DFT results

formula	symmetry	system	method	remark	result
Nb5Pt4Cu	P4/mmm	-	optB88-vdW	-	average DOS within approximately ±0.4 eV of the Fermi level 0.756 states/eV per atom
Hf₃Ti₇Ga₃Sb₃	P6̄2m	Ga_{Sb}× center, 32-atom cell	HSE06	-	average DOS within approximately ±0.4 eV of the Fermi level 0.448 states/eV per atom
TiW2	I4/mmm	(100) surface, 11.0 Å film	HSE06	doubtful: it includes the strain energy of another functional's geometry	γ_surf 3.31 J/m^2
Ca₃Ga₂Ge₄ (010)	C2/m	6.1 Å film	LDA	doubtful: the cells may differ in a second way, such as a distortion that only some of them made, so their differences needn't come from the stated change	work function φ 3.89 eV